Computed values

G₀W₀@r²SCAN, before the exciton predicts that CaBeF4 [I41/a] has a computed G₀W₀ quasiparticle gap (excitonic effects neglected) of 13.07 eV.
G₀W₀@r²SCAN, before the exciton gives CsK2Ho(PO4)2 [P-3m1] (remark: 4f levels left out) a computed G₀W₀ quasiparticle gap (excitonic effects neglected) of 8.22 eV.
G₀W₀@r²SCAN, before the exciton predicts that cubic rubidium perchlorate [F-43m] has a computed G₀W₀ quasiparticle gap (excitonic effects neglected) of 9.27 eV.
G₀W₀@r²SCAN, before the exciton predicts that barium hafnium zirconium oxide (Ba2HfZrO6) [Fm-3m] has a computed G₀W₀ quasiparticle gap (excitonic effects neglected) of 5.40 eV.
G₀W₀@r²SCAN, before the exciton gives cristobalite-like boron phosphate a computed G₀W₀ quasiparticle gap (excitonic effects neglected) of 11.26 eV.
G₀W₀@r²SCAN, before the exciton gives Li4ZrTiO6 [P2/c] a computed G₀W₀ quasiparticle gap (excitonic effects neglected) of 5.00 eV.
G₀W₀@r²SCAN, before the exciton gives YTh2SiN5 [Ccce] a computed G₀W₀ quasiparticle gap (excitonic effects neglected) of 2.60 eV.
G₀W₀@r²SCAN, before the exciton predicts that beta-GaAlO3 has a computed G₀W₀ quasiparticle gap (excitonic effects neglected) of 6.21 eV.
G₀W₀@r²SCAN, before the exciton gives lead carbonate (PbCO3) [P213] a computed G₀W₀ quasiparticle gap (excitonic effects neglected) of 6.71 eV.
G₀W₀@r²SCAN, before the exciton gives sodium strontium yttrium selenide (NaSr2YSe4) [Cmmm] a computed G₀W₀ quasiparticle gap (excitonic effects neglected) of 3.76 eV.
G₀W₀@r²SCAN, before the exciton gives KZn2PS [I4mm] a computed G₀W₀ quasiparticle gap (excitonic effects neglected) of 3.15 eV.
G₀W₀@r²SCAN, before the exciton predicts that CsPH2 [P21/m] has a computed G₀W₀ quasiparticle gap (excitonic effects neglected) of 4.23 eV.
G₀W₀@r²SCAN, before the exciton predicts that Sc4(SO3)(SO4)5 [P1] has a computed G₀W₀ quasiparticle gap (excitonic effects neglected) of 7.47 eV.
G₀W₀@r²SCAN, before the exciton gives CaAlBO4 [Pnma] a computed G₀W₀ quasiparticle gap (excitonic effects neglected) of 8.23 eV.
G₀W₀@r²SCAN, before the exciton predicts that alpha-scandium oxyhydroxide has a computed G₀W₀ quasiparticle gap (excitonic effects neglected) of 7.62 eV.
G₀W₀@r²SCAN, before the exciton gives yttrium scandium chloride (YScCl6) [R3] a computed G₀W₀ quasiparticle gap (excitonic effects neglected) of 7.12 eV.